## CaV4O8 (Cm)
r2SCAN+U and HSE06 results
position of the strongest infrared absorption band: 456 cm^-1
band strength A of the most intense IR absorption: 2318 km/mol
total intensity of the IR-active modes: 15733 km/mol
maximum polar LO phonon wavenumber: 792 cm^-1

## BaWTeO5F2 (P21/c)
r²SCAN results
√⟨u²⟩ per Cartesian component for Ba at 0 K: 0.042 angstrom
√⟨u²⟩ per Cartesian component for W at 0 K: 0.032 angstrom
√⟨u²⟩ per Cartesian component for Te at 0 K: 0.034 angstrom
√⟨u²⟩ per Cartesian component for O at 0 K: 0.062 angstrom
√⟨u²⟩ per Cartesian component for F at 0 K: 0.067 angstrom

## Na4CoTeO6 (P2/c)
r2SCAN+U results
√⟨u²⟩ per Cartesian component for Na at 298 K: 0.109 angstrom
√⟨u²⟩ per Cartesian component for Co at 298 K: 0.074 angstrom
√⟨u²⟩ per Cartesian component for Te at 298 K: 0.060 angstrom
√⟨u²⟩ per Cartesian component for O at 298 K: 0.079 angstrom

## Ba3WO6 (C2/m), conduction electrons
r2SCAN + SOC results
thermoelectric power at 600 K and a carrier density of 1e+18 cm⁻³: -605 uV/K
thermoelectric power at 600 K and a carrier density of 1e+19 cm⁻³: -409 uV/K
thermoelectric power at 600 K and a carrier density of 1e+20 cm⁻³: -229 uV/K
thermoelectric power at 600 K and a carrier density of 1e+21 cm⁻³: -105 uV/K

## YMoN3 (C2/c)
r²SCAN results
remark: without LO-TO splitting
highest Γ-point phonon frequency: 1000 cm^-1

## NiHf2S4 (Cm), conduction electrons
HSE06 + SOC results
thermoelectric power at 300 K and a carrier density of 1e+18 cm⁻³: -591 uV/K
thermoelectric power at 300 K and a carrier density of 1e+19 cm⁻³: -394 uV/K
thermoelectric power at 300 K and a carrier density of 1e+20 cm⁻³: -204 uV/K
thermoelectric power at 300 K and a carrier density of 1e+21 cm⁻³: -54 uV/K

## Bi3CuO6 (Cmc21)
r²SCAN results
density of states at the Fermi level with spin-orbit coupling: 0.28 per eV per atom

## MgV(CO3)2 (R-3), at a temperature of 600 K
r2SCAN+U results
κph: 8.0 W/m-K
monoisotopic lattice thermal conductivity: 8.0 W/m-K
κL at 100 nm grain size: 6.7 W/m-K
lattice thermal diffusivity αL: 2.2 mm²/s
isochoric volumetric heat capacity: 3.55 MJ/(m³ K)
heat-capacity-weighted anharmonic linewidth-to-frequency ratio in percent: 2.2